First-principles data

1. electron-induced dipolar dissociation of gaseous POBr into O⁻ and PBr⁺: PBE0-D3(BJ)//ωB97X-D3(BJ) (remark: not checked against measurements) 0 K thermochemical limit for the reaction 13.89 eV
2. the gas-phase ion-pair formation e⁻ + BS → B⁺ + S⁻ + e⁻: PBE0-D3(BJ)//ωB97X-D3(BJ) (remark: not checked against measurements) 0 K thermochemical limit for the reaction 12.49 eV